1. AgAuF6 (#14): HSE06 calculated VBM–CBM gap 1.48 eV
2. Y6Co6Ni16Al (#225), double counting: fixed, kelvin: 600: PBEsol+DMFT at 600 K with a fixed double counting percentage of magnetic-ion-derived states at the poorer edge of the DMFT gap Eg, reported as 0 if Eg is zero or set by a wide band 0.0 %
3. AlAsO4 (P3121): PBE magnetic moment 0.00 Bohr magnetons per atom
4. Gd2MgPb2 (#127): r²SCAN maximum local magnetic moment 7.22 μB, magnetic polarization J 0.00 T, unsigned degree of spin polarisation at EF 0.0 %, energy of the lowest non-ferromagnetic order relative to the ferromagnetic state -31 meV per magnetic atom
5. matlockite-type BaBrF (P4/nmm): PBE formation enthalpy -3.12 eV/atom
6. NaMo3O6 (#11): r2SCAN+rVV10 volume per atom 12.5 Å3/atom
7. FeTi2O6 (Fddd): r2SCAN+U formation enthalpy -2.56 eV/atom
8. NaLiSnTe2 (#129): HSEsol magnetic moment 0.00 Bohr magnetons per atom
9. CsRbPb2I6 (#225): HSEsol calculated min. direct gap 1.67 eV, ρ 4.73 g cm⁻³
10. LuTeF (#62), start: r²SCAN: G0W0@r2SCAN minimum direct G0W0 band gap (r2SCAN starting point) 3.51 eV, difference between the direct and fundamental band gaps (G0W0 from r2SCAN) 0.31 eV
11. FeBr3 (#58): r2SCAN+U+rVV10 formation enthalpy -0.60 eV/atom; vs expt.: FeBr3 (R-3): formation enthalpy = -265.9 kJ/mol (298 K)
12. CuVF8 (#2), element: Cu: PBEsol+U+V (U and V by linear response) largest atomic magnetic moment from PBEsol+U+V 1.14 μB
13. LiBePO4 (I-4): r²SCAN ρ 2.70 g cm⁻³, cohesive energy of the solid 5.56 eV/atom
14. RbEuNb2O6 (#225): r²SCAN shear modulus 109 GPa, Young's modulus of elasticity 276 GPa
15. LiLuPtGa (#216): r²SCAN magnetic moment 0.00 Bohr magnetons per atom
16. Ni3Si2Te4 (R-3m): r2SCAN+rVV10 ρ 7.02 g cm⁻³, energy above the convex hull of competing phases 27 meV per atom, cohesive energy of the solid 4.09 eV/atom, total density of states (TDOS) at EF 0.44 per eV per atom